According to PBEsol ΔSCF on r2SCAN+rVV10 geometries, an O atom (bonded to C and Al, and to Si of the surface) of intact adsorbed AlMe2(OiPr) on silicon (100) surface in the 2×1 reconstruction with one fluorine atom bonded to each dimer atom (at a coverage of 0.85/nm²) (remark: not checked against measurements; at best metastable, as a reacted form is lower) has an O 1s core-electron binding energy shift (ΔCEBE) from O bonded to both C and Al in an isolated (CH3)2AlOCH(CH3)2 molecule of 1.95 eV.
According to HSE06 (partly with r2SCAN force constants) + T-matrix, a substitutional H impurity at the C site in 3C-carborundum (neutral charge state, spin S = 1/2, off-site relaxation of hydrogen) (remark: not checked against measurements; leaves out scattering by the defect's spin or reorientation; from a small supercell, whose images affect the defect strongly) has a minimum resonant phonon-scattering frequency, sharp or broad, from the phase shifts δ(ω) of 4.3 THz.
According to r2SCAN+rVV10, the etch step (*CH2)Si(CH3)3 + HF(g) → *CH3 + SiF(CH3)3(g) (HF breaking the last Si-C back bond) on α-cristobalite SiO2(101) with 4.9 single silanols per nm² (1.63 nm² cell) (remark: charges from the smooth valence density) has a transition-state Bader charge q of the reacting carbon atom of -0.85 e, a transition-state Bader charge q of the reacting silicon atom of 2.72 e, a transition-state Bader charge q of the reacting fluorine atom of -0.81 e and a transition-state Bader charge q of the reacting hydrogen atom of 0.04 e.
According to r2SCAN + T-matrix and Boltzmann transport, interstitial Ti in cubic boron monophosphide (charge state +1, 3 unpaired electrons, free-carrier scattering neglected, defect concentration 1 × 10²⁰ cm⁻³) (remark: this method missed its lab check on dopants that give free carriers; leaves out scattering by the defect's spin or reorientation) has a lattice thermal conductivity κL at 200 K of 296 W/m·K, a lattice thermal conductivity κL at 400 K of 140 W/m·K and a lattice thermal conductivity κL at 600 K of 101 W/m·K.
According to DFT (r2SCAN), a substitutional Ca impurity at the Hf site next to an O monovacancy in monoclinic hafnium(IV) oxide (space group P2₁/c, no. 14) (on O bonded to 3 Hf at 2.08 Å on average, magnetization 1 μB per cell at charge +1 and 0 μB per cell at charge 0) (remark: one charge is never the lowest (negative U); one charge would lose its carrier to a band; from an extrapolated curve; such barriers missed their lab check, and real ones can be far lower) has a classical barrier to electron trapping by the defect in charge state +1, from configuration-coordinate curves of 2.49 eV.
At the RPBE on rescaled r2SCAN geometries level, interstitial S in titanium monosilicide (space group Pnma, no. 62) (p(H₂S) = p(H₂) = 1 bar, assuming no compound formation) (remark: not checked against measurements) shows a log₁₀ solubility of S (S/host atomic ratio) at 100 °C of -46.2, a log₁₀ solubility of S (S/host atomic ratio) at 400 °C of -27.0 and a log₁₀ solubility of S (S/host atomic ratio) at 800 °C of -17.9.
According to r2SCAN ΔSCF on r2SCAN+rVV10 geometries, a C atom (bonded to 2 H, C and S) of intact adsorbed EtSH on clean (0001) surface of hexagonal La₂O₃ (at a coverage of 0.83/nm²) (remark: not checked against measurements; at best metastable, as a reacted form is lower) has an initial-state part of the C 1s shift (relative to C bonded to 2 H, C and S in gaseous EtSH) of 0.34 eV.
According to r2SCAN + T-matrix and Boltzmann transport, a substitutional Sr impurity at the Ga site in beta-gallium sesquioxide (space group C2/m, no. 12) (defect of charge -1 on the octahedral gallium site, ignoring scattering by free electrons and holes, mean over crystal directions) (remark: this method missed its lab check on dopants that give free carriers; the defect's scattering is probably a little low) has a defect density required to reduce the lattice thermal conductivity by 10% at 300 K of 2.4e+19 per cm³ and a defect density required to reduce the lattice thermal conductivity by 50% at 300 K of 4.8e+20 per cm³.
At the DFT (r2SCAN) level, an O atom (bonded to 1 Ga and 3 Zn; 3.16 Å from the defect) at an O vacancy with one H 2.8 Å away (charge -1; as H on metal; the missing O was bonded to 3 Ga; the metals nearest to the vacant site are Ga at 1.5 Å, Ga at 1.6 Å, Ga at 2.5 Å, Zn at 3.3 Å and Zn at 3.7 Å) in amorphous Ga-Zn oxide (Ga:Zn = 1:2) (remark: such values missed their lab check; a learned potential made the glass; metals trap two of the electrons, and in HSE06 such forms are almost never as stable as charge +1) shows a ¹⁷O C_Q of -1.71 MHz and a η (EFG) of 0.41.
According to DFT (r2SCAN), a Si dangling bond (backed by two O and one Si) near the interface of SiO2 on Si0.75Ge0.25(110) strained to Si (1.4 Å into the amorphous SiO2 from interface 1, total charge -1, reaction: Si-H → bare Si + H in a nearby bond) (remark: one path at one site in one model; the bonds that change differ from those named; the top is that of another move than the named bonds'; a higher saddle may be missing; more than one step, with one saddle converged; only H's modes are counted, with one too many at the saddle; the same calculation in HSE06 missed its lab check) has a vibrational zero-point term in the forward activation barrier for ¹H of -0.030 eV, a ΔE_ZPE‡ (forward, D) of -0.021 eV, a ZPE correction to the reverse activation energy (H) of -0.008 eV, a ΔZPE‡_rev (D) of -0.006 eV, a ZPE correction to the reaction energy (H) of -0.022 eV and a ΔZPE of reaction for D of -0.015 eV.
According to DFT (r2SCAN), a substitutional P impurity at the Si site next to interstitial O in beta-trisilicon tetranitride (space group P6₃/m, no. 176) (net magnetization 1 μB (q = 0), 0 μB (q = -1)) (remark: it has rearranged away from the named sites; such values missed their lab check) has an emission FWHM at 0 K for electron capture in charge state 0 of 0.65 eV.
At the B3LYP-D4/C-PCM with no outer waters level, [Ge(C₉H₆NO)(OH)₃]⁰(aq) (trigonal bipyramidal, singlet, ligand bound by 1 phenolic O and 1 ring N; ligand, in any protonation state: 8-hydroxyquinolinate) shows a r(Ge–O_phenolic) of 1.864 Å, a germanium–ring nitrogen bond length of 2.079 Å, a shortest bond distance r(Ge–OH) of 1.805 Å and a longest Ge–OH bond of 1.839 Å.
At the DFT-PBEsol level, polar orthorhombic (Pca21) Hf₀.₅Zr₀.₅O₂ with Gd on 12.5% of the cation sites and compensating vacancies on 3.12% of the O sites ((111) thin film, 0% epitaxial strain, one Hf₁₄Zr₁₄Gd₄O₆₂ SQS supercell, lowest unconstrained path found for ferroelectric switching of 32 f.u.) (remark: not checked against measurements) shows a polarisation switching barrier of 56.7 meV per formula unit.
At the DFT (r2SCAN) level, a Ga atom (bonded to 5 O; 3.85 Å from the defect) at an O vacancy with one H 2.4 Å away (charge -1; as H on metal; the missing O was bonded to 1 Ga and 2 Zn; the metals nearest to the vacant site are Zn at 1.5 Å, Ga at 1.6 Å, Zn at 1.6 Å, Zn at 3.5 Å and Ga at 3.6 Å) in amorphous InGaZnO₄ with a low mass density of 5.24 g cm⁻³ (remark: not checked against measurements; a learned potential made the glass; metals trap two of the electrons, and in HSE06 such forms are almost never as stable as charge +1; without the cell's charged background, about 0.2 eV higher per unit of positive charge; with the core hole its sign may differ) shows an initial-state contribution to the Ga 1s binding energy shift from the average over Ga atoms in the defect-free film of -0.05 eV and an initial-state Ga 1s core-level shift (CLS) from the same atom's binding energy in the pristine structure of -0.03 eV.
According to optB86b-vdW on r2SCAN geometries, a substitutional Ag impurity at the N site in vanadium(III) nitride (space group P6̄m2, no. 187) (remark: not checked against measurements) has a heat of solution of silver (references: bulk Ag, N₂) of 11.83 eV.
At the HSE06 on r2SCAN geometries level, a Zn atom (bonded to 4 O; 2.81 Å from the defect) at an O vacancy (charge +2; the missing O was bonded to 3 In and 1 Zn; nearest metals In at 2.1 Å, In at 2.4 Å, In at 2.7 Å, Zn at 2.8 Å and Zn at 3.4 Å) in amorphous oxide with a metal composition of In:Ga:Zn = 2:1:3 (remark: such values missed their lab check; a learned potential made the glass; includes a lasting rearrangement of the glass) shows an electric quadrupole interaction constant C_Q(⁶⁷Zn) of 20.2 MHz.
At the RPBE ΔSCF on r2SCAN+rVV10 geometries level, a Ga atom (in BrGa; bonded to Br, and to 3 Cu of the surface) of reacted GaBr3 (split into BrGa (on Cu) and 2 × Br (on Cu)) on adsorbate-free Cu(111) (at a coverage of 1.14/nm²) (remark: not checked against measurements; other products may be lower) shows a Ga 2p3/2 BE shift from Ga with 3 bonded Br neighbors in GaBr₃ vapor (WF of the adsorbate-free surface added) of -3.96 eV.
According to RPBE + harmonic transition-state theory on rescaled rev-vdW-DF2 geometries and vibrations, inward migration of fluorine at the Si/Ti-terminated (0001) surface of Ti₅Si₃ (10.4 F/nm² (5/cell), weakest-bound adatom, surface → subsurface (≤ 2.15 Å deep), most stable site of each, rest on the surface) (remark: not checked against measurements; metastable, as a structure with one of the layer's atoms under the surface lies lower) has a rate constant at 200 °C expressed as log₁₀(k/s⁻¹) of 3.0, a rate constant at 300 °C expressed as log₁₀(k/s⁻¹) of 4.7 and a rate constant at 400 °C expressed as log₁₀(k/s⁻¹) of 5.9.
According to RPBE//rev-vdW-DF2, the reaction AlH2(hfac)* → AlH2* + hfac* on Al/Cu-terminated θ-CuAl2(101) (hfac: hexafluoroacetylacetonate) (remark: the saddle has no imaginary mode on a rigid slab; the surface itself rearranges; the barrier may be too low, as DFT didn't follow the whole path; DFT didn't follow the whole path) has an Ea from the adsorbed reactant of 1.11 eV and an ETS relative to the gas-phase reactant of 0.81 eV.
According to rev-vdW-DF2, HCOOH* + Cl* → HCOO* + HCl* on Mo(321) (7.2 Cl/nm² precoverage) (slab cell with a surface area of 1.11 nm²) (remark: this method missed its lab check on clean surfaces' barriers; the barrier may be too high, as the path starts above the reactants' lowest state; the layer rearranges into a higher form than its reference, and a lower one may exist; it binds differently on the clean surface) has a transition-state energy relative to that on the clean surface, both referenced to the gas phase of 1.74 eV.
At the rev-vdW-DF2 level, the reaction 7 Al(CH3CH(CH2)CH3)3(g) + 2 Ni(acac)2(g) → Ni2Al3(s) + 4 Al(CH3CH(CH2)CH3)2(acac)(g) + 13 CH3C(CH2)CH3(g) + 13/2 H2(g) (acac: acetylacetonate) (remark: this method missed its lab check, putting depositions too far uphill) shows a reaction energy (electronic) of -3.06 eV, a reaction free energy at 200 °C with each gas at 1 bar of -14.75 eV, a reaction free energy at 300 °C with each gas at 1 bar of -16.81 eV and a reaction free energy at 400 °C with each gas at 1 bar of -18.87 eV.
At the r2SCAN+rVV10//rev-vdW-DF2 level, the reaction Sc(MeCp)3* → Sc(MeCp)2* + (MeCp)* on Al/Sc-terminated Al3Sc(111) precovered with 6.9 H per nm² (slab cell with a surface area of 2.03 nm²) (remark: the same calculation in rev-vdW-DF2 missed its lab check on clean surfaces' barriers; the barrier may be too high, as the path starts above the reactants' lowest state; the surface itself rearranges; the search may have missed a lower arrangement of the layer; any barrier to entering the layer is left out; no saddle was found on the path) shows a highest energy on the proposed pathway, relative to the vapour-phase reactant of -0.60 eV.
According to r2SCAN on r2SCAN+rVV10 geometries, a C atom (in CH3N; bonded to 3 H and N) of the adsorbed product of the step NMe2* → NMe* + CH3* (earlier: NMe2 is adsorbed alone) on bare Co(0001) (coverage 1.19 per nm²) (remark: the product may have lower forms) has a ground-state Bader charge of C of 0.42 e, a C Bader charge (core-hole state, incl. hole charge) of -0.74 e and a ΔN_Bader of the adsorbate (core-hole state minus ground state, overestimates charge transfer) of 0.61.
According to ωB97M-V//ωB97X-D3(BJ), the gas-phase dissociation Nb(iPr)Cl4⁻ → NbCl4⁻ + iPr (remark: not checked against measurements) has a 0 K dissociation energy of 1.53 eV.